Calculated properties

bare TiN(100), reaction MoO2Cl2 → MoO2Cl2* (between the inhibitors) at a full inhibitor layer of butanoic acid (bound by nPrCOOH → C4H7O2* + ½ H2; 5.6 per nm²), less one molecule per cell,, 1.78 nm² cell | r2SCAN+rVV10 (remark: not checked against measurements) | reaction energy (from the separated reactants to the adsorbed products): -2.50 eV
amorphous HfO2 with 6.7 OH per nm², tetrakis(dimethylamido)hafnium adsorbed on a full inhibitor layer of phenylphosphonic acid (bound by PhPO3H2 + OH* → PC6H5O3* + H* + H2O; 3.3 per nm²), 1.19 nm² cell, gas at 10 Pa | transition-state theory on ωB97M-V//r2SCAN+rVV10 (remark: not checked against measurements; one patch of a glass that a learned potential made; with estimated vibrations) | log10 of the equilibrium fractional coverage by the intact molecule, ignoring reactions (250 °C): -4.8
amorphous SiO2 with 4.1 OH per nm², carrying the product of O-H* + Ru(cymene)(chd) → O-Ru(cymene)(chd·H)*, reaction Ru(cymene)(chd·H)* + H2 → RuH(cymene)(chd·H)* + H* (with that H on an atom that held the fragment), 1.45 nm² cell, gas at 10 Pa | transition-state theory on ωB97M-V//r2SCAN+rVV10 (remark: not checked against measurements; a lower path may exist; a product has no bond to the surface, and might desorb; one patch of a glass that a learned potential made; other bonds change too; the precursor's own reaction is doubtful; the slab has a lower form) | log10 of the reverse rate constant in s⁻¹ (250 °C): -2.1
H/Si₀.₅Ge₀.₅(100)-(2×1) (two H per dimer, one on each atom), reaction MoCl5 → MoCl5* (in which the surface's Si-Ge bond parts), lateral cell area: 1.22 nm² | r2SCAN+rVV10 (remark: this method missed its lab check on barriers; a structure isn't fully relaxed; one random arrangement of the alloy; other bonds change too) | activation barrier (from the adsorbed state): 0.76 eV | transition-state energy (relative to the separated reactants): -0.07 eV
bare Ru(0001), reaction Hf(NMe2)4 → C8H23HfN4* + H* (by C-H scission; Hf(NMe2)4 = tetrakis(dimethylamido)hafnium) at a full inhibitor layer of (diethylamino)trimethylsilane (bound by SiMe3(NEt2) → SiC7H18N* + ½ H2; 1.9 per nm²), less one molecule per cell,, 1.57 nm² cell, gas at 10 Pa | transition-state theory on optB88-vdW//r2SCAN+rVV10 (remark: not checked against measurements; an unconfirmed saddle; with estimated vibrations) | log10 of the net rate per site in s⁻¹, ignoring competing reactions (150 °C): 4.1 | log10 of the net rate per site in s⁻¹, ignoring competing reactions (250 °C): 4.1 | log10 of the net rate per site in s⁻¹, ignoring competing reactions (350 °C): 4.0
bare (001) face of TiSi₂ in the C54 structure (Strukturbericht notation), reaction C2H5O* → C2H4 + OH* at a full inhibitor layer of ethanol (bound by EtOH → C2H5O* + H*; 5.1 per nm²), lateral cell area: 1.57 nm² | optB88-vdW//r2SCAN+rVV10 (remark: r2SCAN+rVV10 missed its lab check on layers' densities and losses; a lower path may exist; the slab has a lower form) | activation barrier: 1.67 eV
amorphous Al₂O₃ with 7.2 OH/nm², reaction O-H* + GaCl3 → O-GaCl2* + HCl at a full inhibitor layer of aniline (bound by aniline + OH* → C6H6N* + H2O; 4.5 per nm²), less one molecule per cell,, cell footprint 1.11 nm², gas pressure set to 10 Pa | transition-state theory on rev-vdW-DF2//r2SCAN+rVV10 (remark: not checked against measurements; one patch of a glass that a learned potential made; the slab has a lower form; with estimated vibrations) | Arrhenius activation energy of the reaction from the adsorbed state (250 °C): 0.88 eV | log10 of the rate constant of the reaction from the adsorbed state in s⁻¹ (250 °C): 4.6 | log10 of the reverse rate constant in s⁻¹ (250 °C): 8.5 | Arrhenius activation energy of desorption of the gaseous product (250 °C): 0.34 eV | log10 of the rate constant of desorption of the gaseous product in s⁻¹ (250 °C): 11.7 | log10 of the reaction probability per collision (250 °C): -4.0
pristine Cu(111), bis(ethylcyclopentadienyl)ruthenium adsorbed on a full inhibitor layer of (dimethylamino)dimethyl(octyl)silane (bound by SiMe2(nOct)(NMe2) → SiC12H28N* + ½ H2; 1.3 per nm²), cell footprint 1.48 nm², gas pressure set to 10 Pa | transition-state theory on optB88-vdW//r2SCAN+rVV10 (remark: not checked against measurements; with estimated vibrations) | log10 of the equilibrium fractional coverage by the intact molecule, ignoring reactions (250 °C): -5.8
amorphous MoO3 with 4.1 OH per nm² (a model of molybdenum's native oxide), reaction O-H* + Mo(C6H6)2 → O-Mo(C6H6)(C6H6·H)*, 1.46 nm² cell | r2SCAN+rVV10 (remark: not checked against measurements; a structure isn't fully relaxed; one patch of a glass that a learned potential made) | reaction energy (from the separated reactants to the adsorbed products): -2.13 eV
bare CoSi2(111), ending in a Si-Co-Si trilayer, tetrakis(dimethylamido)hafnium adsorbed on a full inhibitor layer of aniline (bound by aniline → C6H6N* + H*; 3.6 per nm²), 1.10 nm² cell | transition-state theory on r2SCAN+rVV10 (remark: not checked against measurements; with estimated vibrations) | Arrhenius activation energy of molecular desorption (250 °C): 0.65 eV | log10 of the prefactor of molecular desorption in s⁻¹ (250 °C): 19.1 | log10 of the rate constant of molecular desorption in s⁻¹ (150 °C): 11.3 | log10 of the rate constant of molecular desorption in s⁻¹ (250 °C): 12.8
pristine W(110), reaction Hf(NO3)4 → HfN4O12* (with its ring open) at a full inhibitor layer of butanethiol (bound by BuSH → C4H9S* + ½ H2; 6.1 per nm²), lateral cell area: 1.48 nm² | r2SCAN+rVV10 (remark: not checked against measurements; other bonds change too; the inhibitors move aside, over an unknown barrier) | reaction energy (from the separated reactants to the adsorbed products): -6.29 eV
Ge(100)-(2×1):H with one H per dimer atom, (tert-butyl)phosphine adsorbed, cell footprint 1.28 nm², gas pressure set to 10 Pa | transition-state theory on HSE06-D3(BJ)//r2SCAN+rVV10 (remark: not checked against measurements) | log10 of the equilibrium fractional coverage by the intact molecule, ignoring reactions (250 °C): -8.3